LaRuZn (P-62m)
functional: r²SCAN
NN Ru–Zn separation: 2.66 Å
NN La–Ru separation: 2.93 Å

AlBaNpO6 (P312)
functional: r²SCAN
Al quadrupolar coupling constant C_Q (absolute value): 1.45 MHz
Al NQR frequency ν_NQR (highest line): 0.435 MHz
EFG tensor eigenvalue V_zz for Np: 25.2 ×10²¹ V/m²
EFG asymmetry (Np): 0.00
EFG tensor eigenvalue V_zz for O: 2.62 ×10²¹ V/m²
EFG asymmetry (O): 0.23